- ordered Ge0.625Si0.375 in P3m1, no. 156, uniaxially strained by -1.2% along [0001]: Tersoff (force field) strain energy 1.565 meV/atom, stress along the uniaxial loading direction (positive for tension) -1.937 GPa
- ordered Mg0.5Cd0.5S in P4/mmm, no. 123: PET-MAD-S 1.6 (machine-learned potential) atomic volume 19.1 Å³ per atom
- rhombohedral barium titanate in R3m, no. 160, -0.8% (0001) biaxial strain: HSE06 hybrid DFT calculated Eg^dir 4.414 eV; vs experimental value: unstrained BaTiO3 (tetragonal, P4mm): smallest direct gap = 3.13 eV (single crystal, 298 K, from k^2 extrapolation, optical absorption edge)
- B2 CoFe in Pm-3m, -1.2% biaxial strain in the (001) plane: PET-OMat-S (machine-learned potential) lowest zone-center optical phonon frequency (negative if imaginary) 240.5 cm^-1
- rutile-type beryllium fluoride in P42/mnm, no. 136: DFT (PBE) E − E(P3121) 309.3 meV/atom
- ordered Cd0.5Hg0.5S0.5Te0.5 in R3m, no. 160, shear strain of +1.5% between the [1-100] and [0001] directions: PBEsol+D3 strain energy 0.159 meV/atom, shear stress 0.131 GPa
- CaF2-type nickel disilicide, uniaxially strained by +2% along [111]: DFT (PBEsol) calculated band gap 0.00 eV
- Sr2CuWO6 (strontium copper tungstate) in Fm-3m, no. 225: SCAN (remark: doubtful: it includes the strain energy of another functional's geometry) formation energy per atom -2.51 eV atom⁻¹
- intermetallic Li2AuAgZn2 in P-6m2, no. 187: SevenNet-l3i5 (machine-learned potential) formation energy per atom -0.31 eV atom⁻¹
- WS2, sheet, +2% biaxial strain in its plane: HSE06 hybrid DFT calculated band gap 1.85 eV
- B2 iron monoaluminide: MACE-MPA-0 (machine-learned potential) GH 90.32 GPa, Young's modulus E in the Hill approximation 223.0 GPa; vs experimental value: Young's modulus = 260 GPa
- strontium manganese vanadium oxide Sr3MnV2O9 in P1, no. 1: r2SCAN meta-GGA maximum site-projected spin moment 2.830 Bohr magnetons
- δ-titanium nitride: DFT (PBEsol) DOS near EF (about ±0.2 eV) 0.403 states/eV per atom, average vF 7.327 10⁵ m/s, GH 199.4 GPa, Young's modulus E in the Hill approximation 489.9 GPa, second-order elastic constant C11 640.2 GPa, second-order elastic constant C12 131.1 GPa; vs experimental value: shear modulus = 192 GPa (cubic), Young's modulus = 440 GPa, C11 = 631 GPa (cubic), C12 = 171 GPa (cubic)
- Na2TaNbO6 in Pmm2: WC (remark: doubtful) CBM effective mass 0.41 m_0
- intermetallic PtMg2 in Fm-3m, no. 225: PET-OMat-S (machine-learned potential) GH 19.64 GPa, Young's modulus E in the Hill approximation 54.14 GPa, second-order elastic constant C11 104.9 GPa, second-order elastic constant C12 58.80 GPa, second-order elastic constant C44 17.64 GPa
- ordered YTa0.5Nb0.5O4 in C2, no. 5, +1.2% (010) biaxial strain: DFT (PBEsol) hole effective mass mh* harmonically averaged over directions 1.775 m_0, strain energy 3.537 meV/atom, average in-plane normal stress (+ tensile, − compressive) 4.121 GPa
- W3S5Se, nanosheet, uniaxial ε = +0.75% along the shortest lattice translation: DFT (PBE) (remark: doubtful) EA 3.76 eV
- hexagonal molybdenum phosphide, -3% strain along the [11-20] axis, no transverse cell relaxation: DFT (PBEsol) lowest zone-center optical phonon frequency (negative if imaginary) 424.5 cm^-1
- intermetallic CoPt2Ni3 in Cm, no. 8, under biaxial strain of +2.4% in the (100) plane, other dimensions fixed: DFT (PBEsol) DOS near EF (about ±0.2 eV) 1.359 states/eV per atom, spin polarisation of the electronic states near the Fermi level -70.20 %, maximum site-projected spin moment 1.913 Bohr magnetons, strain energy 21.85 meV/atom, average in-plane normal stress (+ tensile, − compressive) 11.30 GPa
- BN in P-6m2, +3% biaxial strain in the (0001) plane: rVV10 lowest zone-center optical phonon frequency (negative if imaginary) 52.59 cm^-1
- GaAlAs2 in Cm, -1.6% uniaxial strain along [100]: DFT-LDA hole effective mass mh* harmonically averaged over directions 0.145 m_0
- zirconium titanium selenide Zr2TiSe6 in P-3m1, no. 164: DFT (PBEsol) DOS near EF (about ±0.2 eV) 0.483 states/eV per atom
- In3Al2BAs6 in Cm: DFT (PBEsol) (remark: doubtful: it includes the strain energy of another functional's geometry) formation energy per atom -0.10 eV atom⁻¹
- NbAs (niobium arsenide) in P63/mmc, no. 194: r2SCAN meta-GGA theoretical density 7.803 g/cm³, mean nearest-neighbour distance 2.631 Å, unit-cell parameter a 3.492 Å, lattice constant c 13.53 Å, mean As-site bond distance (CN = 6) 2.631 Å; vs experimental value: NbAs (tetragonal, I41md): density = 7.93 g/cm³